DFT results

Zn₃Ni₃Ge [R-3m, no. 166] / GGA-PBEsol / Voigt–Reuss–Hill shear modulus 46.73 GPa / Hill Young's modulus EH 126.9 GPa / C11 255.5 GPa / C12 119.2 GPa / C13 83.95 GPa / C33 255.9 GPa
Au₂Pd₄MnMgN₂ [I4/mmm, no. 139] / PET-OMat-S (machine-learned potential) (remark: not the ground state) / Voigt–Reuss–Hill shear modulus 49.43 GPa / Hill Young's modulus EH 133.4 GPa / C11 206.2 GPa / C12 137.2 GPa / C13 105.8 GPa / C33 223.0 GPa
Zr₄SiC₂P [P-6m2, no. 187] / PET-OMAD-S (machine-learned potential) / Voigt–Reuss–Hill shear modulus 98.46 GPa / Hill Young's modulus EH 244.6 GPa / C11 253.1 GPa / C12 99.03 GPa / C13 107.8 GPa / C33 290.6 GPa
Pd₃Ca₂As [R-3m, no. 166] / SevenNet-l3i5 (machine-learned potential) / Voigt–Reuss–Hill shear modulus 28.57 GPa / Hill Young's modulus EH 77.72 GPa / C11 137.5 GPa / C12 66.65 GPa / C13 69.23 GPa / C33 150.5 GPa
Sn₃Ag₆Au₂Cu [C2/m, no. 12] / PET-OMAD-S (machine-learned potential) / Voigt–Reuss–Hill shear modulus 17.39 GPa / Hill Young's modulus EH 49.30 GPa / maximum zone-centre vibrational frequency of the computational cell 160.9 cm^-1 / Poisson's ratio (Voigt–Reuss–Hill average) 0.417 / longitudinal sound speed in the polycrystalline material 3.289 km/s / isotropic aggregate VS 1.238 km/s
Ga₂CuAgSe₄ [I-42m, no. 121] / BEEF-vdW / Voigt–Reuss–Hill shear modulus 20.04 GPa / Hill Young's modulus EH 53.08 GPa / C11 65.48 GPa / C12 41.96 GPa / C13 42.15 GPa / C33 69.89 GPa
VCu₂LiSe₂S₂ [P2, no. 3] / DFT-LDA / Voigt–Reuss–Hill shear modulus 12.95 GPa / Hill Young's modulus EH 34.03 GPa / maximum zone-centre vibrational frequency of the computational cell 483.2 cm^-1 / formation energy referenced to the P-42m phases of LiCu₂VSe₄ and LiCu₂VS₄ -3.858 meV/atom / Poisson's ratio (Voigt–Reuss–Hill average) 0.314 / longitudinal sound speed in the polycrystalline material 3.412 km/s
AgPtNb₆ [Pm-3, no. 200] / PET-OMAD-S (machine-learned potential) / Voigt–Reuss–Hill shear modulus 61.45 GPa / Hill Young's modulus EH 165.5 GPa / C11 312.3 GPa / C12 113.6 GPa / C44 44.09 GPa / Poisson's ratio (Voigt–Reuss–Hill average) 0.347
Au₄Pd₆EuLa [Immm, no. 71] / MACE-MPA-0 (machine-learned potential) / Voigt–Reuss–Hill shear modulus 43.42 GPa / Hill Young's modulus EH 115.1 GPa / Poisson's ratio (Voigt–Reuss–Hill average) 0.326 / longitudinal sound speed in the polycrystalline material 3.754 km/s / isotropic aggregate VS 1.909 km/s / Debye temperature ΘD from the average sound velocity 234.9 K
CGe12Si3 [P3m1] / PET-OMAD-S (machine-learned potential) / Voigt–Reuss–Hill shear modulus 43.19 GPa / Hill Young's modulus EH 108.6 GPa / C11 131.6 GPa / C12 48.78 GPa / C13 37.30 GPa / C33 160.0 GPa
MoGeAs [P3212] / MACE-MPA-0 (machine-learned potential) / Voigt–Reuss–Hill shear modulus 52.29 GPa / Hill Young's modulus EH 140.2 GPa / C11 235.6 GPa / C12 87.29 GPa / C13 109.2 GPa / C33 232.8 GPa
Cu₂TeI₃Br₃ [P1, no. 1] / PET-OMat-S+D3(BJ) (machine-learned potential) / Voigt–Reuss–Hill shear modulus 8.78 GPa / Hill Young's modulus EH 22.72 GPa / maximum zone-centre vibrational frequency of the computational cell 202.7 cm^-1 / formation energy referenced to the R-3 phases of Cu₂TeBr₆ and Cu₂TeI₆ 2.407 meV/atom / Poisson's ratio (Voigt–Reuss–Hill average) 0.294
CuNiSr₂P₂ [P-6m2, no. 187] / SevenNet-l3i5 (machine-learned potential) / Voigt–Reuss–Hill shear modulus 34.67 GPa / Hill Young's modulus EH 89.18 GPa / C11 133.3 GPa / C12 49.93 GPa / C13 44.11 GPa / C33 93.13 GPa
InAlAg₄Sc₆ [I4/mmm, no. 139] / PET-OMat-S (machine-learned potential) / Voigt–Reuss–Hill shear modulus 28.71 GPa / Hill Young's modulus EH 76.52 GPa / C11 130.5 GPa / C12 30.03 GPa / C13 68.25 GPa / C33 91.47 GPa
HgPbSnO₂Cl₂ [Cm, no. 8] / MACE-MPA-0 (machine-learned potential) / Voigt–Reuss–Hill shear modulus 10.31 GPa / Hill Young's modulus EH 26.97 GPa / maximum zone-centre vibrational frequency of the computational cell 498.1 cm^-1 / Poisson's ratio (Voigt–Reuss–Hill average) 0.308 / longitudinal sound speed in the polycrystalline material 2.381 km/s / isotropic aggregate VS 1.254 km/s
ZrTl₂Cl₄IBr [Cm, no. 8] / PET-OMAD-S (machine-learned potential) / Voigt–Reuss–Hill shear modulus 4.00 GPa / Hill Young's modulus EH 10.76 GPa / maximum zone-centre vibrational frequency of the computational cell 304.4 cm^-1 / formation energy referenced to the C2/m phases of Tl₂ZrCl₄Br₂ and Tl₂ZrCl₄I₂ 1.385 meV/atom / Poisson's ratio (Voigt–Reuss–Hill average) 0.344 / longitudinal sound speed in the polycrystalline material 1.810 km/s
Mo₄WTa [P-3m1, no. 164] / PET-OMat-S (machine-learned potential) / Voigt–Reuss–Hill shear modulus 106.2 GPa / Hill Young's modulus EH 279.0 GPa / C11 384.4 GPa / C12 174.4 GPa / C13 189.3 GPa / C33 368.1 GPa
PtO [P42/mmc] / PET-OMAD-S (machine-learned potential) / Voigt–Reuss–Hill shear modulus 39.56 GPa / Hill Young's modulus EH 111.4 GPa / C11 246.7 GPa / C12 134.5 GPa / C13 199.0 GPa / C33 348.6 GPa
In₂S₂Te [I4₁md, no. 109] / GGA-PBEsol / Voigt–Reuss–Hill shear modulus 10.59 GPa / Hill Young's modulus EH 26.15 GPa / C11 33.60 GPa / C12 7.73 GPa / C13 8.82 GPa / C33 30.06 GPa
Bi₃AgSe₆ [P-1, no. 2] / MACE-MPA-0 (machine-learned potential) / Voigt–Reuss–Hill shear modulus 9.75 GPa / Hill Young's modulus EH 26.63 GPa / Poisson's ratio (Voigt–Reuss–Hill average) 0.366 / longitudinal sound speed in the polycrystalline material 2.557 km/s / isotropic aggregate VS 1.177 km/s / Debye temperature ΘD from the average sound velocity 129.2 K
ScIn₂Cu₃O₆ [C2/m, no. 12] / PET-OMat-S (machine-learned potential) / Voigt–Reuss–Hill shear modulus 44.50 GPa / Hill Young's modulus EH 119.1 GPa / Poisson's ratio (Voigt–Reuss–Hill average) 0.339 / longitudinal sound speed in the polycrystalline material 5.707 km/s / isotropic aggregate VS 2.820 km/s / Debye temperature ΘD from the average sound velocity 392.2 K
Zn₂CdMg₂PbSe₆ [Cm, no. 8] / GGA-PBEsol / Voigt–Reuss–Hill shear modulus 14.00 GPa / Hill Young's modulus EH 37.87 GPa / maximum zone-centre vibrational frequency of the computational cell 306.1 cm^-1 / Poisson's ratio (Voigt–Reuss–Hill average) 0.353 / longitudinal sound speed in the polycrystalline material 3.433 km/s / isotropic aggregate VS 1.637 km/s
In₂Ga₂P₃Bi [R3m, no. 160] / PET-OMAD-S (machine-learned potential) / Voigt–Reuss–Hill shear modulus 27.19 GPa / Hill Young's modulus EH 70.56 GPa / C11 96.79 GPa / C12 39.58 GPa / C13 34.60 GPa / C33 112.5 GPa
CaSnS2 [P4/mmm] / SevenNet-l3i5 (machine-learned potential) / Voigt–Reuss–Hill shear modulus 25.10 GPa / Hill Young's modulus EH 64.20 GPa / C11 82.31 GPa / C12 45.94 GPa / C13 18.44 GPa / C33 105.5 GPa